Within GGA-PBE, a (010) slab of C1 N2 Ta2 W1 [Amm2] (13.8 Å thick) is found to have a surface energy of 3.20 J/m2. Within SevenNet-0+D3(BJ) (machine-learned potential), HfSiO<sub>4</sub> (110) [I4<sub>1</sub>/amd, No. 141] (slab thickness = 9.4 Å) is found to have a surface energy of 1.57 J/m2. ordered Hf<sub>0.5</sub>Ti<sub>0.5</sub>Si (100) [Pmn2<sub>1</sub>, No. 31] (slab thickness = 7.4 Å) was studied in PET-OMat-S (machine-learned potential), where its surface energy equals 1.85 J/m2. Within PET-MAD-S 1.6 (machine-learned potential), VSiC<sub>2</sub> (11-20) [P3m1, No. 156] (slab thickness = 4.7 Å) is found to have a surface energy of 2.36 J/m2. Within r2SCAN+D3(BJ), monoclinic NaOH (010) [P2<sub>1</sub>/m, No. 11] (slab thickness = 5.1 Å) (remark: doubtful: it includes the strain energy of another functional's geometry) is found to have a surface energy of 0.70 J/m2. The (111) surface of antifluorite Li2S [Fm-3m] (9.9 Å film) was studied in GGA-PBEsol (remark: doubtful: it includes the strain energy of another functional's geometry), where its surface energy equals 0.39 J/m2. Within GGA-PBE, the (11-20) surface of wurtzite GaP [P63mc] (5.7 Å film) (remark: doubtful: it includes the strain energy of another functional's geometry) is found to have a surface energy of 0.72 J/m2. In the lab, GaP (F-43m) shows a surface energy of 0.94 J/m² ((110) face, fracture energy, fracture experiments). Al<sub>2</sub>BN<sub>3</sub> (100) [Cmc2<sub>1</sub>, No. 36] (slab thickness = 4.5 Å) was studied in MACE-MPA-0 (machine-learned potential), where its surface energy equals 2.42 J/m2. Within PW91, ordered Sn<sub>0.5</sub>Si<sub>0.5</sub>O<sub>2</sub> (110) [C222<sub>1</sub>, No. 20] (slab thickness = 15.3 Å) (remark: doubtful: it includes the strain energy of another functional's geometry) is found to have a surface energy of 0.54 J/m2. 4H-Ag (0001) (slab thickness = 16.3 Å) was studied in GGA-PBE, where its surface energy equals 0.74 J/m2. As measured, Ag (phase not stated) has a mean surface energy of 1.12 J/m² (at melting point). Within r²SCAN, LuNi<sub>2</sub>B<sub>2</sub>C (100) [I4/mmm, No. 139] (slab thickness = 3.5 Å) (remark: doubtful: it includes the strain energy of another functional's geometry) is found to have a surface energy of 2.36 J/m2. TiCuAl<sub>2</sub> (110) [P4/mmm, No. 123] (slab thickness = 6.0 Å) was studied in PET-MAD-S 1.6 (machine-learned potential), where its surface energy equals 1.60 J/m2. Within GGA-PBEsol, Hf<sub>2</sub>CN (010) [Pmmn, No. 59] (slab thickness = 6.8 Å) is found to have a surface energy of 1.85 J/m2. Within MACE-MPA-0 (machine-learned potential), rhombohedral Ni<sub>3</sub>S<sub>2</sub> (0001) (slab thickness = 9.3 Å) is found to have a surface energy of 1.17 J/m2. Within WC, BaNa<sub>9</sub> (11-20) [P-6m2, No. 187] (slab thickness = 3.9 Å) (remark: doubtful: it includes the strain energy of another functional's geometry) is found to have a surface energy of 0.30 J/m2. Within GGA-PBE, the (0001) surface of RbMo3Te3 [P63/m] (9.1 Å film) (remark: doubtful: it includes the strain energy of another functional's geometry) is found to have a surface energy of 0.68 J/m2. bcc In (110) (slab thickness = 13.4 Å) was studied in r²SCAN (remark: doubtful: it includes the strain energy of another functional's geometry), where its surface energy equals 0.38 J/m2. When In (I4/mmm) is measured, the mean surface energy is 0.63 J/m² (generally measured just below the melting point). LaScAl<sub>2</sub>O<sub>6</sub> (100) [Imm2, No. 44] (slab thickness = 7.9 Å) was studied in PET-OMat-S (machine-learned potential) (remark: doubtful: the cell's symmetry or starting geometry may have kept it from a lower structure), where its surface energy equals 1.45 J/m2. Within r2SCAN+rVV10, the (110) surface of HfTiGe2Si2 [F222] (4.3 Å film) is found to have a surface energy of 1.50 J/m2. Within GGA-PBEsol, Ga<sub>2</sub>AlP<sub>2</sub>As (010) [Imm2, No. 44] (slab thickness = 5.9 Å) is found to have a surface energy of 0.90 J/m2. LiOsO<sub>3</sub> (11-20) [R-3c, No. 167] (slab thickness = 10.2 Å) was studied in GGA-PBEsol, where its surface energy equals 1.43 J/m2. Within GGA-PBEsol, Sc<sub>2</sub>TiSiO<sub>7</sub> (010) [Cm, No. 8] (slab thickness = 13.0 Å) is found to have a surface energy of 1.28 J/m2. Within DFT-LDA, CdSb (010) [Pbca, No. 61] (slab thickness = 4.1 Å) (remark: doubtful: it includes the strain energy of another functional's geometry) is found to have a surface energy of 0.46 J/m2. zinc blende CoN (110) (slab thickness = 9.0 Å) was studied in PW91 (remark: doubtful: it includes the strain energy of another functional's geometry), where its surface energy equals 1.15 J/m2. Within PET-MAD-S 1.6 (machine-learned potential), rock salt HfN (001) [Fm-3m, No. 225] (slab thickness = 13.6 Å) is found to have a surface energy of 1.43 J/m2. The (10-10) surface of ScHf5 [P-62m] (9.5 Å film) was studied in r²SCAN (remark: doubtful: it includes the strain energy of another functional's geometry), where its surface energy equals 2.10 J/m2. Within r²SCAN, TiN (001) (slab thickness = 8.3 Å) (remark: doubtful: it includes the strain energy of another functional's geometry) is found to have a surface energy of 1.46 J/m2. The (001) surface of MgTa2O6 [P42/mnm] (13.8 Å film) was studied in CHGNet 0.3.0 (machine-learned potential), where its surface energy equals 1.59 J/m2. ordered Ga<sub>0.5</sub>Al<sub>0.5</sub>N (010) [Cm, No. 8] (slab thickness = 6.3 Å) was studied in PBE+D3 (remark: doubtful: it includes the strain energy of another functional's geometry), where its surface energy equals 2.27 J/m2. LaPtGe (110) [I4<sub>1</sub>md, No. 109] (slab thickness = 6.1 Å) was studied in GGA-PBE, where its surface energy equals 0.97 J/m2. Within GGA-PBE, W<sub>2</sub>Mo (001) [Fmmm, No. 69] (slab thickness = 20.0 Å) (remark: doubtful: it includes the strain energy of another functional's geometry) is found to have a surface energy of 3.14 J/m2. Within MACE-MPA-0 (machine-learned potential), the (100) surface of Ta4RuNi [I422] (6.3 Å film) is found to have a surface energy of 2.46 J/m2.